Simulation summary

1. Li2Ti3O7 (P21/m): r2SCAN shifted to the HSE06 gap direct absorption onset at α = 1 μm⁻¹ 4.85 eV, theoretical absorption onset relative to the band gap 0.04 eV, direct absorption onset at α = 10 μm⁻¹ 5.11 eV, direct-transition absorption coefficient α(589 nm) 0.00 per μm, ideal solar cell efficiency for a 0.5 μm thick absorber with direct absorption only 0.0 %
2. tetragonal TbOAt (P4/nmm, No. 129): r2SCAN+rVV10 shifted to the HSE06 gap (remark: 4f levels left out) direct absorption onset at α = 1 μm⁻¹ 4.07 eV, theoretical absorption onset relative to the band gap 0.38 eV, direct absorption onset at α = 10 μm⁻¹ 4.40 eV, direct-transition absorption coefficient α(589 nm) 0.00 per μm, ideal solar cell efficiency for a 0.5 μm thick absorber with direct absorption only 0.0 %
3. orthorhombic CaV2O4 (C222_1, No. 20): r2SCAN+U shifted to the HSE06 gap direct absorption onset at α = 1 μm⁻¹ 2.92 eV, theoretical absorption onset relative to the band gap 0.02 eV, direct absorption onset at α = 10 μm⁻¹ 2.93 eV, direct-transition absorption coefficient α(589 nm) 0.00 per μm, ideal solar cell efficiency for a 0.5 μm thick absorber with direct absorption only 5.5 %
4. triclinic K3CuF6 (P-1, No. 2): r2SCAN shifted to the HSE06 gap direct absorption onset at α = 1 μm⁻¹ 4.38 eV, theoretical absorption onset relative to the band gap 0.00 eV, direct absorption onset at α = 10 μm⁻¹ 4.41 eV, direct-transition absorption coefficient α(589 nm) 0.00 per μm, ideal solar cell efficiency for a 0.5 μm thick absorber with direct absorption only 0.0 %
5. rhabdophane-type NdPO4: r2SCAN shifted to the HSE06 gap (remark: 4f levels left out) direct absorption onset at α = 1 μm⁻¹ 7.37 eV, theoretical absorption onset relative to the band gap 0.35 eV, direct absorption onset at α = 10 μm⁻¹ 7.64 eV, direct-transition absorption coefficient α(589 nm) 0.00 per μm, ideal solar cell efficiency for a 0.5 μm thick absorber with direct absorption only 0.0 %
6. triclinic C11H10ClCuN3O2 (P-1, No. 2): r2SCAN+rVV10 shifted to the HSE06 gap direct absorption onset at α = 1 μm⁻¹ 3.84 eV, theoretical absorption onset relative to the band gap 0.81 eV, direct absorption onset at α = 10 μm⁻¹ 4.77 eV, direct-transition absorption coefficient α(589 nm) 0.00 per μm, ideal solar cell efficiency for a 0.5 μm thick absorber with direct absorption only 1.1 %
7. monoclinic C5H5CoN7O2 (P2_1/c, No. 14): r2SCAN+rVV10 shifted to the HSE06 gap direct absorption onset at α = 1 μm⁻¹ 3.42 eV, theoretical absorption onset relative to the band gap 0.09 eV, direct absorption onset at α = 10 μm⁻¹ 4.32 eV, direct-transition absorption coefficient α(589 nm) 0.00 per μm, ideal solar cell efficiency for a 0.5 μm thick absorber with direct absorption only 1.4 %
8. C11H21N3 (Cc): r2SCAN+rVV10 shifted to the HSE06 gap direct absorption onset at α = 1 μm⁻¹ 4.73 eV, theoretical absorption onset relative to the band gap 0.22 eV, direct absorption onset at α = 10 μm⁻¹ 4.90 eV, direct-transition absorption coefficient α(589 nm) 0.00 per μm, ideal solar cell efficiency for a 0.5 μm thick absorber with direct absorption only 0.0 %
9. rhombohedral BiScF6 (R-3, No. 148): r2SCAN shifted to the HSE06 gap direct absorption onset at α = 1 μm⁻¹ 6.89 eV, theoretical absorption onset relative to the band gap 0.08 eV, direct absorption onset at α = 10 μm⁻¹ 7.09 eV, direct-transition absorption coefficient α(589 nm) 0.00 per μm, ideal solar cell efficiency for a 0.5 μm thick absorber with direct absorption only 0.0 %
10. monoclinic Cs5I3Br2 (C2/m, No. 12): r2SCAN shifted to the HSE06 gap+SOC direct absorption onset at α = 1 μm⁻¹ 4.76 eV, theoretical absorption onset relative to the band gap 0.10 eV, direct absorption onset at α = 10 μm⁻¹ 5.42 eV, direct-transition absorption coefficient α(589 nm) 0.00 per μm, ideal solar cell efficiency for a 0.5 μm thick absorber with direct absorption only 0.0 %
11. orthorhombic MgTiO(BO3) (Pmc2_1, No. 26): r2SCAN+U shifted to the HSE06 gap direct absorption onset at α = 1 μm⁻¹ 2.99 eV, theoretical absorption onset relative to the band gap 0.07 eV, direct absorption onset at α = 10 μm⁻¹ 4.89 eV, direct-transition absorption coefficient α(589 nm) 0.00 per μm, ideal solar cell efficiency for a 0.5 μm thick absorber with direct absorption only 3.4 %
12. Cs2BeH4 (Pnma): r2SCAN shifted to the HSE06 gap direct absorption onset at α = 1 μm⁻¹ 5.39 eV, theoretical absorption onset relative to the band gap 0.01 eV, direct absorption onset at α = 10 μm⁻¹ 5.63 eV, direct-transition absorption coefficient α(589 nm) 0.00 per μm, ideal solar cell efficiency for a 0.5 μm thick absorber with direct absorption only 0.0 %
13. monoclinic LaCl2F (C2/c, No. 15): r2SCAN shifted to the HSE06 gap direct absorption onset at α = 1 μm⁻¹ 6.58 eV, theoretical absorption onset relative to the band gap 0.08 eV, direct absorption onset at α = 10 μm⁻¹ 6.71 eV, direct-transition absorption coefficient α(589 nm) 0.00 per μm, ideal solar cell efficiency for a 0.5 μm thick absorber with direct absorption only 0.0 %
14. monoclinic C12H16Cl2N4Ni (P2_1/c, No. 14): r2SCAN+rVV10 shifted to the HSE06 gap direct absorption onset at α = 1 μm⁻¹ 4.64 eV, theoretical absorption onset relative to the band gap 0.31 eV, direct absorption onset at α = 10 μm⁻¹ 4.97 eV, direct-transition absorption coefficient α(589 nm) 0.00 per μm, ideal solar cell efficiency for a 0.5 μm thick absorber with direct absorption only 0.0 %
15. Rb2KNaH4 (Cmcm): r2SCAN shifted to the HSE06 gap direct absorption onset at α = 1 μm⁻¹ 3.89 eV, theoretical absorption onset relative to the band gap 0.09 eV, direct absorption onset at α = 10 μm⁻¹ 4.57 eV, direct-transition absorption coefficient α(589 nm) 0.00 per μm, ideal solar cell efficiency for a 0.5 μm thick absorber with direct absorption only 0.1 %
16. Co2P2O7 (C2/c): r2SCAN+U shifted to the HSE06 gap direct absorption onset at α = 1 μm⁻¹ 4.71 eV, theoretical absorption onset relative to the band gap 0.09 eV, direct absorption onset at α = 10 μm⁻¹ 6.33 eV, direct-transition absorption coefficient α(589 nm) 0.00 per μm, ideal solar cell efficiency for a 0.5 μm thick absorber with direct absorption only 0.0 %